1. Cu5Li2S5 (R3m, #160): r²SCAN, for the best-conducting or the mean polarisation energy of the first plasmon for the polarisation of highest conductivity or averaged over polarisations 1.99 eV
2. Bi4Sr2BaKO12 (P1, #1): r²SCAN, for the best-conducting or the mean polarisation energy of the first plasmon for the polarisation of highest conductivity or averaged over polarisations 0.58 eV
3. HfSc2Se6 (P-31m, #162): r²SCAN+rVV10, for the best-conducting or the mean polarisation energy of the first plasmon for the polarisation of highest conductivity or averaged over polarisations 1.55 eV
4. NiVAs (Pnma, #62): r²SCAN, for the best-conducting or the mean polarisation (remark: above a zero of ε1 at 3.97 eV that is too damped to count) energy of the first plasmon for the polarisation of highest conductivity or averaged over polarisations 21.06 eV
5. K2C8Br (R-3m, #166): r²SCAN, for the best-conducting or the mean polarisation energy of the first plasmon for the polarisation of highest conductivity or averaged over polarisations 2.16 eV
6. PtGe4 (Ccce): r²SCAN, for the best-conducting or the mean polarisation (remark: above a zero of ε1 at 0.33 eV that is too damped to count) energy of the first plasmon for the polarisation of highest conductivity or averaged over polarisations 18.07 eV
7. Na3Li2Ge3 (P63/mcm): r²SCAN, for the best-conducting or the mean polarisation (remark: above a zero of ε1 at 0.84 eV that is too damped to count) energy of the first plasmon for the polarisation of highest conductivity or averaged over polarisations 11.48 eV
8. Nb2InBaO6 (Fm-3m, #225), wavelength: 633, thickness: 10: r²SCAN, for the best-conducting or the mean polarisation energy of the first plasmon for the polarisation of highest conductivity or averaged over polarisations 1.47 eV
9. RuSr4Si (P4/nmm, #129), wavelength: 633, thickness: 10: PBEsol, for the best-conducting or the mean polarisation (remark: above a zero of ε1 at 4.59 eV that is too damped to count) energy of the first plasmon for the polarisation of highest conductivity or averaged over polarisations 7.26 eV
10. Al5SiP4 (R3m, #160): r²SCAN, for the best-conducting or the mean polarisation (remark: above a zero of ε1 at 0.85 eV that is too damped to count) energy of the first plasmon for the polarisation of highest conductivity or averaged over polarisations 16.84 eV
11. In7Li3 (P6_3mc, #186): r²SCAN, for the best-conducting or the mean polarisation energy of the first plasmon for the polarisation of highest conductivity or averaged over polarisations 11.04 eV
12. HfSc2LiO2N2 (Pmmm, #47): r²SCAN, for the best-conducting or the mean polarisation energy of the first plasmon for the polarisation of highest conductivity or averaged over polarisations 2.21 eV